Computed values

Formula, Symmetry, System, Functional, Remark, HSE06 minimum same-k energy spacing from the lowest conduction band to the next near the conduction band minimum (up to 5 eV) [eV]
LaCO, C2/m, -, HSE06, -, 0.81
Ga2AlN3, Imm2, -, HSE06, -, 2.95
beta-TaON, P21/c, -, HSE06, -, 0.48
BaSn3O4, "P-62c, hexagonal", -, HSE06, -, 0.09
Ag8InGa7O16, "C2/m, monoclinic", carriers: electrons, HSE06, -, 2.05
Bi3O4Cl, "C2/c, monoclinic", -, HSE06, -, 0.34
Y6TeO12, R-3, -, HSE06, -, 1.85
ZnBeGe2N4, "Pc, monoclinic", -, HSE06, -, 1.87
Sr2SnO4 (strontium orthostannate), "P4_2/ncm, tetragonal", -, HSE06, -, 0.65
LaTaO4 (lanthanum tantalate), "P4/nbm, tetragonal", -, HSE06, -, 0.16
BaMgO2, "Cmcm, orthorhombic", -, HSE06, -, 1.37
GaAl3N4, "Cm, monoclinic", -, HSE06, -, 1.21
Ca7CdNb16O32, Cm, carriers: electrons, HSE06, -, 0.55
BaAuO2, C2/m, -, HSE06, -, 1.10
Ba2Y2O5, "C2/m, monoclinic", carriers: electrons, HSE06, -, 1.64
PrSbO4, P21/c, -, HSE06, without spin-orbit coupling, 1.85
clinopyroxene CaZnGe2O6, -, -, HSE06, -, 2.39
Ba4In6O13, Iba2, -, HSE06, -, 1.53
ZnBeSi2N4, "I-4, tetragonal", -, HSE06, -, 1.20
LuInO3, P63cm, -, HSE06, -, 1.05
TaSb3O7, "C222_1, orthorhombic", -, HSE06, -, 0.55
CdZn3O4, "P3m1, trigonal", -, HSE06, -, 2.36
Ba3In2O5Cl2, "I4/mmm, tetragonal", -, HSE06, -, 1.03
InV3O9, P21/m, -, HSE06, -, 0.42